First-principles data

Formula; Symmetry; System; Method; Remark; a_iso(⁷³Ge) [MHz]; ⁷³Ge axial hyperfine parameter b (defined by A∥ = a + 2b) [MHz]
germanium-I; -; iron on a lattice site (Fe(Ge)), at the measured lattice, charge -2, spin 2, about D2d symmetry, nucleus: Ge with 4 Ge at 2.44 to 2.45 Å, 6.18 Å from the atom with the most spin, mean of 8 alike; DD-PBE0 on HSE06 geometries; the isotropic part lacks core polarization; -2.80; -0.18
α-quartz germanium(IV) oxide; -; substitutional magnesium on the germanium site (Mg(Ge)), charge -1, spin 1/2, about C2 symmetry, nucleus: Ge with 4 O at 1.74 to 1.76 Å, 1.74 Å from the atom with the most spin, mean of 2 alike; DD-PBE0 on HSE06 geometries; the isotropic part lacks core polarization; 15.9; -0.24
carbon; Fd-3m; germanium on a lattice site adjacent to boron on a lattice site (Ge(C)–B(C)), charge 0, spin 1/2, about C3v symmetry, nucleus: Ge with 3 C at 1.78 Å and 1 B at 1.86 Å, part of the defect, 1.86 Å from the atom with the most spin; DD-PBE0 on HSE06 geometries; the isotropic part lacks core polarization; -49.3; -22.9